First-principles data

Q: What does harmonic transition-state theory on r2SCAN+rVV10//rev-vdW-DF2 give for the reaction ring-C6* → chain-C6* on Si-terminated TaSi2(10-12) (chain-C6: a chain of bare carbon atoms, ring-C6: a ring of bare carbon atoms) (remark: the same calculation in rev-vdW-DF2 missed its lab check on barriers; the surface itself rearranges)?
A: The log10(kf/s⁻¹) at 200 °C is 7.3, the log10(kf/s⁻¹) at 300 °C is 8.4, the log10(kf/s⁻¹) at 400 °C is 9.2 and the common logarithm of the rate constant of the back reaction in s⁻¹ at 300 °C is -0.8.

Q: What does ωB97X-D3(BJ) give for gaseous CH3F (name: fluoromethane)?
A: The Hirshfeld charge q(C) is -0.01 e, the charge on each hydrogen atom by Hirshfeld partitioning is 0.05 e and the Hirshfeld charge q(F) is -0.14 e.

Q: What does r2SCAN+rVV10//rev-vdW-DF2 give for the reaction TiCp(NH)* + H* → Ti(NH)* + CpH* on N/Ti-terminated TiN(100) (remark: the same calculation in rev-vdW-DF2 missed its lab check; only an estimate, as no saddle converged)?
A: The activation energy Ea (reference: reactants adsorbed separately) is 2.78 eV.

Task: estimate the r2SCAN-D4/SMD//B3LYP-D4 result for oxidation by aqueous HO2⁻ of the Ge–Ge bond in germanium modeled as a Ge(GeH3)2(OH)–GeH3 cluster (etchant conc. 1 M, single-step oxidation, 3 added explicit H₂O) (remark: this method missed its lab check; the change with temperature is unreliable; ωB97M-V's barriers for Ge and SiGe are far above those from measured etch rates).
Answer: log10(k_Eyring/s⁻¹) per bond at 80 °C with 1 mol/L etchant 5.9

Q: What does PBE0-D3(BJ) give for gaseous [Be(OtBu)2]2?
A: The magnitude of the dipole moment is 0.67 D, the E_HOMO is -7.01 eV, the calculated ε_LUMO − ε_HOMO is 6.70 eV, the zero point energy is 1342.4 kJ/mol, the standard molar entropy at 298 K is 762 J/(mol K) and the strongest IR band position (harmonic) is 1302 cm^-1.

Task: estimate the optB88-vdW//rev-vdW-DF2 result for CH3CHNCH3 adsorbed on Al/Rh-terminated RhAl(110) (remark: the same calculation in rev-vdW-DF2 missed its lab check).
Answer: ΔE_ads (negative for stable adsorption) -1.16 eV and formation energy E_f with respect to gaseous CH4, NH3 and H2 2.25 eV

Q: What does LDA give for P42/nmc tetragonal Hf0.5Zr0.5O2, Mg on 3.12% of cation sites, compensating O vacancies on 1.56% of O sites (epitaxially strained to the (111) plane of the polar phase at -1% biaxial strain, in its own lowest-energy orientation, single Zr16Hf15MgO63 SQS) (remark: not checked against measurements; the tetragonal cell is distorted, and is tetragonal only on average)?
A: The shortest cell edge in the pseudocubic setting is 5.028 Å, the pseudocubic lattice parameter bpc, with apc ≤ bpc ≤ cpc is 5.034 Å and the largest pseudocubic lattice parameter is 5.099 Å.

Q: What does BEEF-vdW on rev-vdW-DF2 geometries give for an ordered monolayer of the phosphonic acid C18H39O3P (R-PO(OH)2 → RPO3H* + H*, R = octadecyl, H* on a surface anion) on bare wurtzite ZnO(10-10) (surface density 2.39 molecules per nm², 2 in each cell) (remark: this kind of calculation missed its lab check; such changes were mostly too negative; protons moved, so the layer isn't quite the equation's product)?
A: The Φ_coated − Φ_uncoated (step in E_vac at zero band bending) is -0.24 eV.